First-principles data

r2SCAN+rVV10 predicts that a free-standing (011) film of 8 cation layers cut from monoclinic (P21/c) Hf0.5Zr0.5O2 (Hf and Zr in alternate planes, with 1 HCl taken up on each face per 38 Å² cell) (remark: not checked against measurements; sensitive to the arrangement of H) has an absolute electrostatic potential energy difference between the vacuum regions on either side of the slab of 0.09 eV and a Δ(E_vac − E_VBM) relative to the bare film (bulk VBM, mean of the two faces) of 1.68 eV.